hybrid DFT (HSE06) predicts that the C–vacancy complex (C<sub>O</sub>–V<sub>O</sub>) in hafnia in Pca2<sub>1</sub>, No. 29 (charge +3, spin 1/2, on the O site with 3 Hf at a mean 2.10 Å and the O site with 4 Hf at a mean 2.18 Å, about C1 symmetry, nucleus: Hf with 6 O at 2.03 to 2.22 Å and 1 C at 2.32 Å, 2.32 Å from the atom with the most spin) (remark: the electron may be partly the host's own; the isotropic part lacks core polarization) has a principal component of A(¹⁷⁷Hf) with the smallest absolute value of -7.48 MHz, a ¹⁷⁷Hf principal hyperfine coupling constant (middle by magnitude) of -14.0 MHz and a hafnium-177 hyperfine interaction tensor eigenvalue farthest from zero of -14.3 MHz.